First-principles data

formula & system & functional & remark & mean ICOHP of the intact back bonds to S before the modification (lifted surface Mo bonded to 3 Cl of the added atoms) [eV] & mean ICOHP of the intact back bonds to S after the modification (lifted surface Mo bonded to 3 Cl of the added atoms) [eV] \\
\hline
monolayer MoS2 + 2.9 Cl/nm² adsorbed & 1.40 nm² slab cell & r2SCAN+rVV10 & a rebuilt layer, which a real surface needn't reach; from a provisional projection; this coverage is unstable against its neighbours, or a lower structure was missed & -3.46 & -3.92 \\